Simulation summary

gaseous ScCl2(NMe2)⁺, doublet, cation of: dichloro(dimethylamido)scandium by ωB97X-D3(BJ) -> zero-point energy 2.257 eV
gaseous CrO2H(NMe2)⁺, doublet, rearranged, cation of: (dimethylamido)hydridodioxochromium by ωB97X-D3(BJ) -> zero-point energy 2.664 eV
gaseous ZrH(iPr)3⁺, doublet, rearranged, cation of: hydridotriisopropylzirconium by ωB97X-D3(BJ) -> zero-point energy 7.719 eV
gaseous WCl5(py)⁺, singlet, cation of: pentachloro(pyridine)tungsten by ωB97X-D3(BJ) -> zero-point energy 2.727 eV
gaseous Ni(OH)(hfac), name: (hexafluoroacetylacetonato)(hydroxo)nickel by ωB97X-D3(BJ) -> zero-point energy 2.214 eV
gaseous Ti(NEt2)4, name: tetrakis(diethylamido)titanium by ωB97X-D3(BJ) -> zero-point energy 15.224 eV
gaseous Zr(NHMe)(NMe2)3⁻, doublet, anion of: tris(dimethylamido)(methylamido)zirconium by ωB97X-D3(BJ) (remark: the ion is at best metastable) -> zero-point energy 8.011 eV
gaseous TaCl4(hfac)⁻, doublet, anion of: tetrachloro(hexafluoroacetylacetonato)tantalum by ωB97X-D3(BJ) -> zero-point energy 1.938 eV
gaseous PdCl2(cod)⁻, doublet, rearranged, anion of: dichloro(1,5-cyclooctadiene)palladium by ωB97X-D3(BJ) -> zero-point energy 5.031 eV
gaseous BCl2(hmds), name: (bis(trimethylsilyl)amino)dichloroborane by ωB97X-D3(BJ) -> zero-point energy 6.505 eV